Calculated properties

When trigonal KCs$_{2}$Cl$_{3}$ in P$\bar{3}$m1 is calculated with r²SCAN+rVV10, the occupation n_5p per Cs atom is 6.0, the DOS-weighted average of E − E$_{VBM}$ over occupied Cs 5p states is -5.86 eV, the occupation n_3p per K atom is 6.0, the DOS-weighted average of E − E$_{VBM}$ over occupied K 3p states is -10.88 eV, the occupation n_3p per Cl atom is 5.8 and the DOS-weighted average of E − E$_{VBM}$ over occupied Cl 3p states is -0.33 eV.

When KLi2I3 in P-4m2 is calculated with r²SCAN+rVV10, the V/N is 34.0 Å³/atom.

When tetragonal AlGa$_{6}$Mg in P4/mmm is calculated with r²SCAN, the single-crystal elastic constant C11 is 68.2 GPa, the single-crystal elastic constant C12 is 63.5 GPa, the single-crystal elastic constant C13 is 50.4 GPa, the single-crystal elastic constant C33 is 83.8 GPa, the single-crystal elastic constant C44 is 13.2 GPa and the single-crystal elastic constant C66 is 11.5 GPa.

We ran r²SCAN on Zr6CuSn2 in P-62m and found that its D(E$_{F}$) is 0.86 per eV per atom.